Simulation summary

A gain peak (mostly the O-H stretch of hydrogen-bonded OH bonded to Si; the higher in wavenumber of 2 such) in the infrared difference spectrum (after less before, reacting groups only, field normal to the surface, 20 cm-1 line width) of the step O-H* + Mo(NMe2)4 → O-Mo(NMe2)3* + HNMe2 on α-cristobalite SiO2(101) with 4.9 single silanols per nm² (1.6 nm² cell) was studied in r²SCAN+rVV10 (remark: not checked against measurements; the product may have lower forms), where its increase in infrared intensity per cell (equivalent single line of the same height) equals 13 km/mol.